With HSE06, we obtain for murdochite-type PbCu6O8 a computed energy band gap of 1.87 eV. With r²SCAN+U, we obtain for AgMnO3 (P-1) a magnetic moment per atom of 0.40 μB/atom. Calculations on InHf2NbO8 (P2) with r²SCANh yield a V/N of 12.1 Å3/atom. With PBE, we obtain for Tm2Pt4CdIn (P4/mmm) a modulus of rigidity (G) of 23.9 GPa and a Young's modulus (Y) of 67 GPa. Calculations on LiMn2F6 (P2_1/c) with r2SCAN yield a formation energy of -2.95 eV atom⁻¹. With r²SCAN+U, we obtain for NaV2F6 (P-31c) a magnetic moment per atom of 0.56 μB/atom. Calculations on Rb2SiF6 (P-3m1) with r2SCAN yield a magnetic moment per atom of 0.00 μB/atom. With PBE, we obtain for OsBe2 (Fd-3m) a magnetic moment per atom of 0.00 μB/atom.